Q: What does r2SCAN+rVV10 give for P-62m TaN(10-10) on R-3c Ga2O3(0001) (remark: this method failed a lab check: work of separation)?
A: The work of separation is 2.89 J m⁻².